DFT results

Q: What does HSE06-D3//r²SCAN+rVV10 give for atomic Cl adsorbed on InP(100)-(2×2), ending in P dimers with one H each (0.72 adsorbates per nm²) (remark: not checked against measurements; the program warned about an electronic state; a self-trapped state could be lower; the gap nearly closes, so it's sensitive to the cell and method)?
A: The E_slab+ads − E_slab − E_ads,free is -2.06 eV and the E_ads (vs. ½ Cl2) is -0.75 eV.

Q: What does optB88-vdW//rev-vdW-DF2 give for BH2Cl adsorbed on W(110) (remark: the same calculation in rev-vdW-DF2 missed its lab check)?
A: The chemisorption or physisorption energy (negative if bound) is -2.70 eV and the energy of formation from BH3(g), HCl(g) and H2(g) is -3.66 eV.

Task: estimate the r²SCAN+rVV10 result for trimethyl(pyrrolidino)silane adsorbed on amorphous SiO2 with 4.1 Si-CH3 per nm² (intact molecule, surface coverage 0.69 nm^-2) (remark: not checked against measurements; one small patch, and a learned potential made the glass).
Answer: E_slab+ads − E_slab − E_ads,free -0.66 eV

Q: What does RPBE//rev-vdW-DF2 give for N2 adsorbed on Al/Co-terminated CoAl(110) (remark: the same calculation in rev-vdW-DF2 missed its lab check)?
A: The chemisorption or physisorption energy (negative if bound) is -0.50 eV and the reaction energy of formation from gaseous NH3 and gaseous H2 is 1.11 eV.

Task: estimate the optB88-vdW//rev-vdW-DF2 result for CO adsorbed on Al/Ir-terminated IrAl(110) (remark: the same calculation in rev-vdW-DF2 missed its lab check).
Answer: chemisorption or physisorption energy (negative if bound) -2.11 eV and energy of formation from CH4(g), H2O(g) and H2(g) 0.52 eV

Q: What does rev-vdW-DF2//r²SCAN+rVV10 give for SnCl4 adsorbed on Si(100)-(2×1), with one Cl on each dimer atom (coverage 0.85 per nm², intact) (remark: not checked against measurements)?
A: The E_slab+ads − E_slab − E_ads,free is -0.29 eV.

Task: estimate the RPBE//rev-vdW-DF2 result for SiHI3* on Si-terminated NbSi2(10-12) (remark: the same calculation in rev-vdW-DF2 missed its lab check; an adsorbate has partly split; some starts fell apart, so it may be short-lived).
Answer: chemisorption or physisorption energy (negative if bound) -0.04 eV and energy of formation from HI(g), SiH4(g) and H2(g) -1.84 eV

Q: What does rev-vdW-DF2 give for AlCl3 on H-precovered Ru(0001) at one monolayer, H in fcc hollows (intact molecule, surface coverage 0.99 nm^-2) (remark: not checked against measurements; counts from the monomer, though the vapour can be largely dimers)?
A: The E_slab+ads − E_slab − E_ads,free is -0.60 eV.

Task: estimate the optB88-vdW//rev-vdW-DF2 result for PhEt adsorbed on Mo(110) (PhEt: ethylbenzene) (remark: the same calculation in rev-vdW-DF2 missed its lab check).
Answer: chemisorption or physisorption energy (negative if bound) -2.48 eV and reaction energy of formation from gaseous CH4 and gaseous H2 4.94 eV

Q: What does RPBE//rev-vdW-DF2 give for c-C(CO)CHCHCHCH/Rh(211) (remark: the same calculation in rev-vdW-DF2 missed its lab check)?
A: The chemisorption or physisorption energy (negative if bound) is -2.01 eV and the energy of formation from H2O(g), CH4(g) and H2(g) is 7.76 eV.

Task: estimate the ωB97M-V//r²SCAN+rVV10 result for ZrCp(NMe2)3 adsorbed on amorphous Si3N4 with 4.3 NH2 and 4.3 NH per nm² (intact molecule, surface coverage 0.86 nm^-2) (remark: not checked against measurements; partly dissociated, with a bond stretched by over 18%; one small patch, and a learned potential made the glass; the surface is metastable, as it has a lower form; a bond of the surface opens).
Answer: E_slab+ads − E_slab − E_ads,free -1.76 eV

Task: estimate the RPBE//rev-vdW-DF2 result for CH3CCH on Si-terminated RhSi(011) in the MnP structure, indexed with b < a < c (remark: the same calculation in rev-vdW-DF2 missed its lab check).
Answer: chemisorption or physisorption energy (negative if bound) -1.30 eV and reaction energy of formation from gaseous CH4 and gaseous H2 3.67 eV